{"formula": "orthorhombic Ge2SiN4", "sg": "No. 74", "case": "-1.5% biaxial strain in the (001) plane", "xc": "PBE0", "calculated smallest direct gap [eV]": 4.504}
{"formula": "orthorhombic Al4N3As", "sg": "No. 25", "xc": "HSE06", "formation energy [eV/atom]": -1.0}
{"formula": "monoclinic La3Na3S3Te2Se", "sg": "No. 8", "xc": "BEEF-vdW", "hole mass (harmonic mean over directions) [m_e]": 0.946}
{"formula": "Sc2In2O", "sg": "R-3m", "xc": "r2SCAN", "density [g/cm³]": 5.944, "mean distance to the nearest neighbour [Å]": 2.470, "lattice constant a [Å]": 3.289, "lattice constant c [Å]": 30.02, "mean distance from the O site to its 6 nearest neighbours [Å]": 2.237}